First-principles data

formula; space group; system; method; remark; result
wurtzite GaN; P63mc; B on Ga's site next to interstitial Ga, charge 0, spin 1/2, about Cs symmetry, nucleus: Ga with 3 N at 1.94 to 1.95 Å and 1 B at 2.00 Å, 2.99 Å from the atom with the most spin; PBEsol on HSE06 geometries; -; "⁶⁹Ga quadrupolar coupling constant CQ -13.7 MHz; integrated spin magnetization in the atom's Voronoi volume 0.096 electrons"
dimer-reconstructed Si(100)-(2×1) surface with each dimer atom capped by one H; -; "etch step (*Si)SiBr3 + Br(g) → *Si• + SiBr4(g) (Br• breaking the last Si-Si back bond; once the site has reacted with 2 HBr), A = 1.18 nm² per surface cell"; transition-state theory on HSE06-D3(BJ)//r2SCAN+rVV10; "this method missed its lab check on barriers; a barrierless path may exist; its electronic state is in doubt; semilocal DFT tends to lower or remove radicals' barriers; the path was followed in a higher electronic state"; "log10 of the first-order rate constant in s⁻¹ for reaction of the adsorbed reactant at 25 °C -2.4; log10 of the first-order rate constant in s⁻¹ for reaction of the adsorbed reactant at 250 °C 3.9; log10 of the first-order rate constant in s⁻¹ for reaction of the adsorbed reactant at 600 °C 7.2"
ZrSi2 (zirconium disilicide); Cmcm; dissolved Sc, chemical potentials bounded by the elemental phases or spontaneous vacancy formation, competing compounds not considered; optB86b-vdW on r2SCAN geometries; the same calculation in r2SCAN missed its lab check; "activation energy for Zr-vacancy-mediated diffusion at equilibrium under Zr-rich conditions, referenced to the most stable site 8.96 eV; Q (V_Zr mechanism, equilibrium, Si-rich, from the most stable site) 6.57 eV"
rhombohedral lanthanum aluminate; R-3c; Cr_Al defect, global-minimum configuration found for each charge state; DD-r2SCAN; not checked against measurements; ε(0/1+) − Ev 1.66 eV
reaction TiCpCl* → Ti(Cp)* + Cl* on Si/Ti-terminated C54-TiSi2(131) (axes a < b < c); -; -; harmonic transition-state theory on r2SCAN+rVV10//rev-vdW-DF2; the same calculation in rev-vdW-DF2 missed its lab check on barriers; "log10(kf/s⁻¹) at 200 °C 0.9; log10(kf/s⁻¹) at 300 °C 3.0; log10(kf/s⁻¹) at 400 °C 4.5; log10 of the reverse reaction rate per site in s⁻¹ at unit coverages and 300 °C 9.1"
β-Si3N4(0001) surface with 6.0 Cl atoms and 6.0 NH groups per nm²; -; "etch step (*N)SiCl3 + Cl2(g) → *NCl + SiCl4(g) (Cl2 breaking the last Si-N back bond; once the site has reacted with 2 HCl), 1.50 nm² slab model"; rev-vdW-DF2//r2SCAN+rVV10; "not checked against measurements; includes the strain of a crowded layer"; "ΔE_ads prior to reaction (< 0 when bound) -0.22 eV; ΔE_rxn with reactants and products at infinite separation -0.74 eV; E(adsorbed products) − E(separated reactants) -1.08 eV; energy required to desorb the volatile reaction product 0.34 eV"
Zn adatom on the Ru(0001) surface with an initial Zn areal density of 15.7 nm⁻²; -; lateral cell area: 1.59 nm²; optB88-vdW//rev-vdW-DF2; the same calculation in rev-vdW-DF2 missed its lab check on clean surfaces; adsorption energy (negative values indicate binding) -0.55 eV
CH2OH adsorbed at Ir(111) with 2.5 nm⁻² of pre-adsorbed Me-amd; -; 1.61 nm² cell, Me-amd: N,N'-dimethylacetamidinate; optB88-vdW//rev-vdW-DF2; the same calculation in rev-vdW-DF2 missed its lab check on clean surfaces; reaction energy to form it from the gases CH4, H2O and H2 0.86 eV
GaAs (gallium arsenide); F-43m; Cu on Ga's site at the As core of the Lomer edge dislocation, Burgers vector 1/2⟨110⟩, line along ⟨110⟩, glide plane (001), core structure: 5/7 ring, one defect per 16.0 Å of line; HSE06 on r2SCAN geometries; "the same calculation in r2SCAN missed its lab check in Si; includes the potential of a charged line, which depends on the cell; the crystal between the cell's cores is strongly sheared"; "segregation energy to the dislocation with EF at VBM + 0.28 eV, sign chosen so that positive means attraction 1.16 eV; segregation energy to the dislocation with EF at VBM + 0.69 eV, sign chosen so that positive means attraction 1.37 eV"
HI on MeCp-covered Rh(111) (MeCp coverage 1.9 nm⁻²); -; lateral cell area: 1.57 nm²; RPBE//rev-vdW-DF2; "the same calculation in rev-vdW-DF2 missed its lab check on clean surfaces; a bond is so stretched that an adsorbate may be little more than its pieces; includes a transfer of charge that depends on the cell, and is probably overstated; an adsorbed state may be short-lived; the clean surface's cell may differ in width"; adsorption energy relative to that on the clean surface (positive = destabilized) 0.16 eV
amorphous ternary oxide containing gallium and zinc in a mole ratio of 1 to 5; -; O atom (bonded to 1 Ga and 2 Zn at 1.81 to 1.92 Å), quenched sample no. 4, free of defects; HSE06 on r2SCAN geometries; "such values missed their lab check; a learned potential made the glass"; ¹⁷O quadrupole coupling C_Q (eQV_zz/h) -4.55 MHz
amorphous Ga2O3; -; "Ga atom (neighbours O at 1.88, 1.94, 1.96 and 2.11 Å; H at 1.59 Å; nearest metal Ga at 2.88 Å; 1.59 Å from the defect) at an O vacancy holding one H (charge -1; as H on metal; the missing O was bonded to 3 Ga; nearest metals Ga at 1.5 Å, Ga at 1.7 Å, Ga at 2.0 Å, Ga at 3.1 Å and Ga at 3.3 Å)"; LAK on r2SCAN geometries; "such values missed their lab check; a learned potential made the glass; metals trap two of the electrons"; "gallium-71 quadrupolar coupling C_Q -21.6 MHz; ηQ 0.28"
tetragonal rutile tin dioxide; -; Ru_Sn defect, charge 0, spin 1, about D2h symmetry, nucleus: Ru with 6 O at 1.98 to 2.01 Å, part of the defect and with the most spin; DD-PBE0 on HSE06 geometries; not checked against measurements; CQ(¹⁰¹Ru) 199 MHz
amorphous ternary oxide containing gallium and zinc in a mole ratio of 1 to 2; -; "Zn atom (bonded to 4 O; 3.55 Å from the defect) at an O vacancy holding one H (charge +1; as H on metal; the missing O was bonded to 1 Ga and 2 Zn; nearest metals Ga at 1.7 Å, Zn at 2.0 Å, Zn at 2.1 Å, Ga at 3.0 Å and Zn at 3.4 Å)"; LAK on r2SCAN geometries; "such values missed their lab check; a learned potential made the glass"; zinc-67 quadrupolar coupling C_Q 19.6 MHz
tetragonal SrTiO3; I4/mcm; Mo on Ti's site, charge +2, atom: O with 1 Mo at 1.90 Å, 1 Ti at 2.08 Å and 4 Sr at 2.71 to 2.92 Å, 1.9 Å from the defect; HSE06 ΔSCF on r2SCAN geometries; such values missed their lab check; "O 1s binding energy shift with respect to the corresponding site in the pristine bulk 0.58 eV; ΔEB(O 1s) relative to the perfect-crystal O site average 0.58 eV"
hydroxylated α-cristobalite SiO2(101) (single silanols, 4.9 OH/nm²); -; band of the O-H stretch of weakly hydrogen-bonded OH bonded to Hf and Si (one mode per cell) at the reacting site after the step In-O-H* + HfCl4 → In-O-HfCl3* + HCl (earlier: InMe3 binds at O-H and loses Me as CH4, then H2O replaces the grafted group's Me with OH, releasing CH4 (twice)), A_cell = 1.6 nm²; PBEsol; "not checked against measurements; another conformer than in r2SCAN+rVV10; the product may have lower forms; rough, from few k-points"; per-cell infrared absorption intensity summed over x and y in the surface plane 1200 km/mol